| Formula | System | Method | Remark | Lower limit of log10 of the uptake-rate ratio Ru(0001)/SiOCH at 250 °C | Lower limit of log10 of the uptake-rate ratio Ru(0001)/SiOCH at 350 °C | Upper limit of log10(R_Ru(0001)/R_SiOCH) for uptake at 250 °C | Upper limit of log10(R_Ru(0001)/R_SiOCH) for uptake at 350 °C |
|---|---|---|---|---|---|---|---|
| bare Ru(0001) vs. methylated amorphous SiO2 standing in for SiOCH, σ(Si-CH3) = 2.8 nm⁻², σ(OH) = 1.4 nm⁻² | initial uptake of tricarbonyl(2,3-dimethylbutadiene)ruthenium after the inhibitor 3-hexyne (100 Pa; a full layer wherever it stays), precursor at 10 Pa | transition-state theory on r2SCAN+rVV10 (no better than guessing on published processes) | this method missed its lab check on sticking probabilities; first steps on ideal surfaces, not a film's selectivity; one patch of a glass that a learned potential made; the limits are for a further step that takes 1 s or no time; the slab may have a lower form; this approach missed its lab check on selectivity; uptake on Ru(0001) is rough; uptake on SiOCH may be too low | -9.0 | -7.6 | -7.4 | -5.0 |